Compound & System & Functional & Mean bond length around Li [Å] \\
\hline
wurtzite AlN co-doped with Li (8.33% of cation sites) and Ti (16.7% of cation sites) & stress-free, one quasi-random Al36Ti8Li4N48 cell & r²SCAN+rVV10 & 2.035 \\